Simulation summary

Ag24OS7F8 (space group R3)
functional: r²SCAN
electron effective mass in the lightest direction: 0.38 m_e
maximum directional electron effective mass: 0.40 m_e
CB to CB+1 separation ΔE at the CBM k-point: 1.19 eV
minimum CB to CB+1 separation ΔE_min around the CBM: 1.08 eV
energy of the lowest opposite-spin conduction state above the conduction band minimum: 0.00 eV
hole effective mass in the lightest direction: 1.88 m_e

BeCN2 (space group I-4m2)
functional: r²SCAN
electron effective mass in the lightest direction: 0.36 m_e
maximum directional electron effective mass: 1.67 m_e
CB to CB+1 separation ΔE at the CBM k-point: 2.43 eV
minimum CB to CB+1 separation ΔE_min around the CBM: 1.94 eV
energy of the lowest opposite-spin conduction state above the conduction band minimum: 0.00 eV
hole effective mass in the lightest direction: 0.46 m_e